Calculated properties

At the r²SCAN+U level, O22Sn5W8 [P63/m, #176] shows a mean Bader basin volume (Sn) of 23.4 Å³, a mean Bader basin volume (W) of 10.1 Å³ and a mean Bader basin volume (O) of 13.0 Å³.
According to DFT (r2SCAN), Ga7La3Pd4 [C2/m, #12] has a mean Bader basin volume (La) of 21.3 Å³, a mean Bader basin volume (Pd) of 21.8 Å³ and a mean Bader basin volume (Ga) of 17.8 Å³.
At the r²SCAN+rVV10 level, C4H8N6 [P21/c, #14] shows a mean Bader basin volume (C) of 8.3 Å³, a mean Bader basin volume (H) of 5.5 Å³ and a mean Bader basin volume (N) of 13.3 Å³.
At the r²SCAN+rVV10 level, CuInCr4Te8 [F-43m] shows a mean Bader basin volume (Cu) of 17.9 Å³, a mean Bader basin volume (In) of 23.9 Å³, a mean Bader basin volume (Cr) of 12.3 Å³ and a mean Bader basin volume (Te) of 35.3 Å³.
At the DFT (r2SCAN) level, F2Sr2Te [I4/mmm, #139] shows a mean Bader basin volume (Sr) of 18.1 Å³, a mean Bader basin volume (Te) of 48.4 Å³ and a mean Bader basin volume (F) of 14.8 Å³.
At the DFT (r2SCAN) level, AsFeLi [P4/nmm, #129] shows a mean Bader basin volume (Li) of 3.7 Å³, a mean Bader basin volume (Fe) of 13.0 Å³ and a mean Bader basin volume (As) of 30.4 Å³.
At the DFT (r2SCAN) level, F8Fr3Pa [I4/mmm, #139] shows a mean Bader basin volume (Fr) of 40.5 Å³, a mean Bader basin volume (Pa) of 14.9 Å³ and a mean Bader basin volume (F) of 16.0 Å³.
At the DFT (r2SCAN) level, Sc2MnIr5B2 [P4/mbm] shows a mean Bader basin volume (Sc) of 9.4 Å³, a mean Bader basin volume (Mn) of 9.8 Å³, a mean Bader basin volume (Ir) of 18.5 Å³ and a mean Bader basin volume (B) of 6.5 Å³.